Simulation summary

rev-vdW-DF2//r2SCAN+rVV10 gives the reaction MoO2(acac)2 → MoO(acac)2* + O* (MoO2(acac)2 = bis(acetylacetonato)dioxomolybdenum) at a full inhibitor layer of butanethiol (bound by BuSH → C4H9S* + ½ H2; 5.9 per nm²) on bare Mo(110) (1.54 nm² cell) (remark: not checked against measurements; from a constrained structure, not a true saddle) a transition-state level, with the zero of energy at the separated reactants of 5.25 eV, a ΔE‡ (from the adsorbed state) of 5.94 eV and an ETS(inhibited) − ETS(uninhibited), each at its best site of 10.96 eV.
HSE06 hybrid DFT predicts that Cl_i in tellurantimony (antimony(III) telluride) (remark: this charge state isn't settled) has a shortest Cl–Te bond length, q = -1 of 3.09 Å.
CCSD(T)//ωB97X-D3(BJ) gives the gas-phase electron–SiH(OH) collision process yielding the Si(OH)⁺ fragment ion, a neutral H atom and 2 free electrons (remark: not checked against measurements) a reaction threshold energy from thermochemistry at 0 K of 9.78 eV.
r2SCAN+rVV10 predicts that an inhibitor layer of (dimethylamino)trimethylsilane (bound by SiMe3(NMe2) + H* → SiC3H9* + C2H7N) on amorphous InGaZnO4 with 6.9 OH/nm² (supercell area of 1.16 nm²) (remark: this method missed its lab check on layers' densities and losses; one patch of a glass that a learned potential made; the slab has a lower form) has a saturation coverage θ_sat (filled until no sites remain or further molecules gain over 0.5 eV less than the first) of 3.4 molecules per nm².
HSE06 hybrid DFT predicts that Cl_i in 3C-silicon carbide (remark: a lower state may be missing; this method missed its lab check) has a trap level Et − Ev (+/0) of 2.15 eV and a trap depth Ec − Et (+/0) of 0.08 eV.
optB88-vdW//rev-vdW-DF2 gives the surface reaction SiClN(CH3)2* → N(CH3)2* + SiCl* on the Si termination of TiSi(210) indexed with b < c < a (remark: the same calculation in rev-vdW-DF2 missed its lab check; the saddle has no imaginary mode on a rigid slab) an energy barrier for the surface reaction from the adsorbed initial state of 1.04 eV.
HSE06-D3(BJ)//r2SCAN+rVV10 with a ωB97M-V cluster correction predicts that the etch step (*Si)SiI3 + I(g) → *Si• + SiI4(g) (I• breaking the last Si-Si back bond) on Si(111), with one H on each top Si atom (1.15 nm² cell) (remark: not checked against measurements; its electronic state is in doubt; without the halogen atom's spin-orbit coupling) has a ΔE_rxn (separated reactants → adsorbed products, before desorption) of -0.52 eV.
r2SCAN + a Boltzmann size-effect model predicts that scandium digermanide in Cmcm, orthorhombic (single-crystalline, (111) top surface, I ∥ [10-1], specularity parameter p = 0 at all surfaces) (remark: not checked against measurements; its bulk resistivity comes from a calculation that missed its lab check) has a film resistivity ρ at t = 5 nm, T = 295 K of 25.3 μΩ cm, a film resistivity ρ at t = 10 nm, T = 295 K of 20.8 μΩ cm and a film resistivity ρ at t = 20 nm, T = 295 K of 18.5 μΩ cm.
transition-state theory on r2SCAN+rVV10 predicts that the reaction PCl3 → PCl2* + Cl* (opening one of the surface's Si-Ge bonds) on Si0.5Ge0.5(100)-(2×1), with one Cl on each dimer atom (1.22 nm² cell, gas at 10 Pa) (remark: this method missed its lab check on sticking probabilities; one random arrangement of the alloy) has an Arrhenius activation energy referenced to the adsorbed state at 250 °C of 2.05 eV, a log10 of the prefactor of the reaction from the adsorbed state in s⁻¹ at 250 °C of 12.1, a log k (base 10, k in s⁻¹) for the surface reaction from the adsorbed state at 250 °C of -7.7, a log10 of the backward rate constant (s⁻¹) at 250 °C of 3.1 and a lg(rf / s⁻¹) per site, reverse reaction excluded, T = 250 °C of -17.5.
rev-vdW-DF2 predicts that a layer of adsorbed NO on N-terminated ε-TaN(10-11) (A = 1.12 nm²) has a φ (coverage 3.6 nm⁻²) of 5.77 eV, a mean Bader charge per adsorbate at 3.6 per nm² of -1.50 e, a φ (coverage 4.5 nm⁻²) of 5.79 eV and a mean Bader charge per adsorbate at 4.5 per nm² of -1.40 e.
r2SCAN+rVV10 gives dichlorobis(cyclopentadienyl)hafnium adsorbed on hydroxylated monoclinic ZrO2(-111), with 4.5 bridging OH per nm² (1.33 nm² cell) (remark: not checked against measurements; includes a rearrangement of the surface) a molecular adsorption energy (negative if bound) of -1.60 eV.
RPBE//rev-vdW-DF2 gives the bond-breaking step that turns adsorbed CH3C(CH2)CH3 into adsorbed CH3C(CH2)CH2 plus hydrogen adatom on N/Ti-terminated TiN(100) a TS energy vs. gas-phase reactant of 1.64 eV.
r2SCAN meta-GGA gives a Si dangling bond (backed by three C) with added O near the interface of SiO2 on the polar faces of 4H-SiC (0.8 Å into the 4H-SiC from interface 1, the Si face, (0001), of 4H-SiC against SiO2) (remark: one site in one model; the site was built around H, so may be tight; a lower structure may be missing; the passivant also bonds to other atoms; not checked against measurements) an energy change on passivation with the atomic chemical potential set by O2 molecules and the Fermi level at the center of the 4H-SiC bandgap (negative if energy is released) of -3.20 eV and a passivation reaction energy (negative if exothermic) from H2O, releasing H2 (Fermi level at mid-gap of 4H-SiC) of -0.72 eV.
ωB97M-V//ωB97X-D3(BJ) gives gaseous VO2F (name: fluorodioxovanadium) a proportion of V 3d character in the extra electron's orbital in the optimised anion structure of 70 %, a proportion of V 4s character in the extra electron's orbital in the optimised anion structure of 17 %, a proportion of O 2p character in the extra electron's orbital in the optimised anion structure of 11 % and an RMS orbital radius of the additional electron in the relaxed negative ion of 1.2 Å.
PBE0-D3(BJ) predicts that gaseous LaCl2I has an electric dipole moment of 1.17 D, an E(HOMO) of -7.70 eV, a calculated E_gap (HOMO-LUMO) of 5.02 eV, an E_ZPVE of 5.6 kJ mol⁻¹, a molar entropy under standard conditions of pressure, 298 K of 380 J/(mol K) and a harmonic frequency of the mode with the highest IR intensity of 329 cm-1.
r2SCAN on r2SCAN+rVV10 geometries gives an N atom (in a molecule with no bond to the surface; bonded to 2 C and Si; accepting an H bond from O) of intact adsorbed SiH3(NiPr2) on silanol-terminated SiO2 (α-cristobalite, (101) face) with 4.9 single ≡Si–OH sites per nm² (adsorbed at an areal density of 0.61/nm²) a ground-state partial charge on N from Bader analysis of -1.50 e, a Q_Bader of N (final state, incl. core-hole charge) of -1.32 e and a change in adsorbate Bader electron population from the ground state to the core-hole state (overestimates electron transfer) of 0.09.